Crystal  Symmetry  Functional  Remark  Result  experiment
FeMg₂SbO₆  R3, No. 146  r²SCAN+U and HSE06  -  high-frequency relative permittivity 3.97; ionic contribution to the dielectric constant 8.96; RI 1.99; refractive index anisotropy (Δn) 0.008; sub-gap reflectivity R 0.110; electronic dipole polarizability 12.5 Å³ per formula unit  -
BeZn₃Te₄  I4̄2m, No. 121  r²SCAN and r²SCAN+rVV10  -  high-frequency relative permittivity 7.60; ionic contribution to the dielectric constant 2.27; RI 2.76; refractive index anisotropy (Δn) 0.010; sub-gap reflectivity R 0.219; electronic dipole polarizability 34.9 Å³ per formula unit  -
CrScBi₂O₆  P2₁/c, No. 14  HSE06  -  high-frequency relative permittivity 6.07; RI 2.46; refractive index anisotropy (Δn) 0.044; sub-gap reflectivity R 0.179; electronic dipole polarizability 18.5 Å³ per formula unit  -
GaSr₃N₃  P6₃/m, No. 176  r2SCAN  -  high-frequency relative permittivity 6.06; ionic contribution to the dielectric constant 8.00; RI 2.46; refractive index anisotropy (Δn) 0.457; sub-gap reflectivity R 0.178; electronic dipole polarizability 20.1 Å³ per formula unit  -
Ca₁₀O₂₅P₆  P6̄, No. 174  r2SCAN  has imaginary modes  high-frequency relative permittivity 2.80; RI 1.67; refractive index anisotropy (Δn) 0.004; sub-gap reflectivity R 0.064; electronic dipole polarizability 47.5 Å³ per formula unit; largest ω_LO among the polar modes 1127 cm-1  Ca10O25P6 (voelckerite (apatite group)): refractive index 1.633 (at 589 nm)
VPS₄  C2/m, No. 12  r²SCAN+rVV10 and HSE06  has imaginary modes  high-frequency relative permittivity 6.22; RI 2.49; refractive index anisotropy (Δn) 0.732; sub-gap reflectivity R 0.183; electronic dipole polarizability 18.7 Å³ per formula unit; largest ω_LO among the polar modes 606 cm-1  -
Dy₂GeO₅  C2/c, No. 15  HSE06  -  high-frequency relative permittivity 3.34; RI 1.83; refractive index anisotropy (Δn) 0.023; sub-gap reflectivity R 0.086; electronic dipole polarizability 11.7 Å³ per formula unit  -
SbBO₄  I4₁/amd, No. 141  r2SCAN  -  high-frequency relative permittivity 4.15; ionic contribution to the dielectric constant 7.77; RI 2.04; refractive index anisotropy (Δn) 0.023; sub-gap reflectivity R 0.117; electronic dipole polarizability 6.59 Å³ per formula unit  -
YbO(OH)  P21/m  HSE06  -  high-frequency relative permittivity 3.42; RI 1.85; refractive index anisotropy (Δn) 0.061; sub-gap reflectivity R 0.089; electronic dipole polarizability 4.46 Å³ per formula unit  -
Ba6SnNb4O18  R-3m  HSE06  -  high-frequency relative permittivity 4.28; RI 2.07; refractive index anisotropy (Δn) 0.097; sub-gap reflectivity R 0.121; electronic dipole polarizability 51.9 Å³ per formula unit  -
ErPtSb  F-43m  HSE06  -  high-frequency relative permittivity 15.9; RI 3.99; refractive index anisotropy (Δn) 0.000; sub-gap reflectivity R 0.359; electronic dipole polarizability 13.8 Å³ per formula unit  -
Al₂MgCaBa₂F₁₄  C2/c, No. 15  r2SCAN  -  high-frequency relative permittivity 2.19; ionic contribution to the dielectric constant 6.76; RI 1.48; refractive index anisotropy (Δn) 0.003; sub-gap reflectivity R 0.037; electronic dipole polarizability 17.4 Å³ per formula unit  refractive index 1.441 (usovite, at 589 nm, least principal value)
V₃Ba₂O₉  P2₁, No. 4  PBEsol+U  -  high-frequency relative permittivity 4.15; ionic contribution to the dielectric constant 9.92; RI 2.04; refractive index anisotropy (Δn) 0.122; sub-gap reflectivity R 0.117; electronic dipole polarizability 25.1 Å³ per formula unit  -
CoTl₃Cl₅  I4/mcm, No. 140  HSE06  -  high-frequency relative permittivity 4.00; RI 2.00; refractive index anisotropy (Δn) 0.047; sub-gap reflectivity R 0.111; electronic dipole polarizability 29.3 Å³ per formula unit  -
RhFeSrO₆  P312, No. 149  HSE06  -  high-frequency relative permittivity 7.44; RI 2.73; refractive index anisotropy (Δn) 1.147; sub-gap reflectivity R 0.215; electronic dipole polarizability 19.2 Å³ per formula unit  -
Sr2MgSbAs  Cmc21  r²SCAN and r²SCAN+rVV10  -  high-frequency relative permittivity 7.99; ionic contribution to the dielectric constant 5.84; RI 2.83; refractive index anisotropy (Δn) 0.050; sub-gap reflectivity R 0.228; electronic dipole polarizability 26.0 Å³ per formula unit  -